Computed values

Task: estimate the DFT-PBEsol result for K2NaIrH6 in Fm-3m.
Answer: volume 13 Å³ per atom

Q: What does MS-B86bl give for TiV5Sn2 in P-4m2, tetragonal?
A: The density of states within about 0.2 eV of the Fermi level is 1.462 states/eV per atom.

Q: What does r2SCAN+D4 give for In4AlPAs4 in Imm2 (remark: doubtful)?
A: The mean electronic relative permittivity is 10.78 and the long-wavelength refractive index (mean over directions) is 3.283.

Task: estimate the DFT (r2SCAN) result for InGaBP3 in P3m1, trigonal (+1% (0001) biaxial strain).
Answer: volume 19 Å³ per atom